Calculated properties

monoclinic Ta3VO10 (space group Pm, monoclinic) | DFT (PBE) (remark: doubtful) | average electron effective mass 2.86 m_0
Ti3SnO8 (space group C2/m), -1.2% biaxial strain in the (001) plane | GFN1-xTB (tight binding) | average electron effective mass 1.13 m_0
orthorhombic lead hafnium oxide (space group Pbam, orthorhombic), uniaxial [010] strain of -1% | DFT (PBE) | average electron effective mass 0.34 m_0
tetragonal Pb2HfZrO6 (space group P4mm, tetragonal) | DFT (PBEsol) | average electron effective mass 0.32 m_0
tetragonal MgCdPb2O4 (space group I4mm, tetragonal) | r²SCAN+rVV10 | average electron effective mass 0.38 m_0
rhombohedral Na2TeCl3Br3 (space group R3m, rhombohedral) | DFT (PBE) | average electron effective mass 0.49 m_0
orthorhombic CdSb2 (space group Pna21, orthorhombic) | AM05 | average electron effective mass 0.11 m_0
tetragonal BaFCl (space group P4/nmm, tetragonal), -1.5% equibiaxial strain in (100) | PW91 | average electron effective mass 0.55 m_0
tetragonal PbY2Ta2O9 (space group I4/mmm, tetragonal), P = 4 GPa | DFT (r2SCAN) | average electron effective mass 0.46 m_0
orthorhombic CsCu2Br3 (space group Cmcm, orthorhombic), uniaxial [010] strain of +0.5% | DFT (r2SCAN) | average electron effective mass 0.35 m_0
orthorhombic NaZnVO4 (space group Cmcm, orthorhombic) | rev-vdW-DF2 (remark: doubtful) | average electron effective mass 3.46 m_0
trigonal Sr2GeMnO6 (space group P-3m1, trigonal) | DFT (PBEsol) (remark: not the ground state; doubtful) | average electron effective mass 1.74 m_0
monoclinic Sc4N3F3 (space group C2, monoclinic), uniaxial [100] strain of +2% | DFT (PBE) | average electron effective mass 1.86 m_0
monoclinic In2Al2S5O (space group C2, monoclinic), uniaxial [100] strain of -2% | DFT (PBE) | average electron effective mass 0.15 m_0
WMo3O12, sheet, -1% biaxial strain in its plane | DFT (r2SCAN) | average electron effective mass 0.51 m_0
inverse spinel magnesium orthostannate (space group Imma, orthorhombic), +4.5% shear, axes [010] and [001] | DFT (PBE) | average electron effective mass 0.30 m_0
hexagonal Mg3SSe2 (space group P-6m2, hexagonal) | r²SCAN+D4 | average electron effective mass 0.48 m_0
pyrite platinum diphosphide, -1.5% equibiaxial strain in (001) | DFT (PBEsol) | average electron effective mass 0.96 m_0
cubic perovskite yttrium monoaluminate, P = 2.5 GPa | DFT (PBEsol) | average electron effective mass 0.45 m_0
B1 strontium monosulfide, P = 4.5 GPa | DFT (PBE) | average electron effective mass 0.40 m_0
trigonal BaK2S2 (space group P-3m1, trigonal), uniaxial [11-20] strain of +0.5% | DFT (PBEsol) | average electron effective mass 0.32 m_0
rhombohedral In3GaO6 (space group R3, rhombohedral) | DFT (r2SCAN) | average electron effective mass 0.18 m_0
tetragonal Mg2ZrTiO6 (space group P4mm, tetragonal) | DFT (PBEsol) | average electron effective mass 0.49 m_0
TlLaTa2O7 (space group P4/mmm) | DFT (PBEsol) | average electron effective mass 0.50 m_0
monoclinic In3GaP4 (space group Cm, monoclinic), +0.75% equibiaxial strain in (001) | DFT (r2SCAN) | average electron effective mass 0.08 m_0
anatase titanium(IV) oxide | DFT (PBEsol) | average electron effective mass 0.56 m_0 [measured: electron mass 1 m_e (anatase, single crystal)]
rhombohedral WMoS4 (space group R3m, rhombohedral), +1% equibiaxial strain in (0001) | DFT-LDA | average electron effective mass 0.65 m_0
CdP2 (space group P21/c) | DFT (PBE) | average electron effective mass 0.21 m_0
orthorhombic GeZrO4 (space group Pmmn, orthorhombic) | DFT-LDA | average electron effective mass 0.29 m_0
monoclinic zirconium titanate (space group Pc, monoclinic), -1.2% equibiaxial strain in (010) | DFT-LDA (remark: doubtful) | average electron effective mass 1.83 m_0
SnGe2SiO8 (space group Imm2) | DFT-LDA | average electron effective mass 0.27 m_0
monoclinic Sn2GeSiO8 (space group C2/m, monoclinic) | mBJ | average electron effective mass 0.31 m_0